B3PAsSb (P3m1), at 4 GPa; r²SCAN (remark: without LO-TO splitting); highest zone-center phonon frequency 807 cm⁻¹
GeInO3 (P-31m); r²SCAN; volume 14.6 Å³ per atom
2H-S2Ta (P63/mmc), uniaxial [1-100] strain of +3%, laterally clamped; r²SCAN+D3(BJ); density of states within about 0.2 eV of the Fermi level 0.795 states/eV per atom; energy relative to the unstrained cell 10.94 meV/atom; uniaxial stress, positive in tension 6.001 GPa
FI3K2V (Immm); optB88-vdW; density of states within about 0.2 eV of the Fermi level 0.324 states/eV per atom; spin polarisation near the Fermi level 100 %; largest spin moment on one atom 2.632 μB
AsCdPSn (I212121); LAK; theoretical band gap 0.78 eV
CuAu-ordered AlAs2Ga (P-4m2); PET-MAD-S 1.6 (machine-learned potential); mean lattice thermal conductivity at 300 K 40.14 W/(m K); lattice thermal conductivity across the c axis at 300 K 41.71 W/(m K); lattice thermal conductivity along the c axis at 300 K 37.00 W/(m K); mean lattice thermal conductivity at 300 K with a single isotope of each element 40.89 W/(m K) [experiment: Al0.5Ga0.5As (alloy, F-43m): thermal conductivity = 11 W/(m K) (alloy)]
O8SbV2Y (I-4m2); HSE06 (remark: without LO-TO splitting); highest zone-center phonon frequency 921 cm⁻¹
Zn-Al compound Zn4Al (C2/m); N12; theoretical band gap 0.00 eV